ordered In0.8Ga0.2As0.4Sb0.6 (Imm2), (100) facet, 8.9 Å film
functional: r²SCAN+D3(BJ)
EA: 3.92 eV

ZnGeN2 (R3m), (11-20) surface, 4.8 Å film
functional: PBEsol
EA: 5.12 eV

ordered Mg0.5Hg0.5O (C2/c), (001) facet, 8.0 Å film
functional: HISS
EA: 2.50 eV

CaIrO3-type magnesium metagermanate, (110) facet, 5.4 Å film
functional: r2SCAN
EA: 3.41 eV

CsHgBrI2 (P21/m), (010) facet, 6.7 Å film
functional: PBEsol
EA: 3.61 eV

Ag2SnSe2Te (Cmc21), (010) facet, 3.8 Å film
functional: HISS
EA: 3.78 eV

NaFeF3 (Pnma), (100) surface, 8.5 Å film
functional: PBEsol
EA: 3.75 eV

NH4At (P-43m), (110) surface, 12.3 Å film
functional: PBEsol
EA: 2.54 eV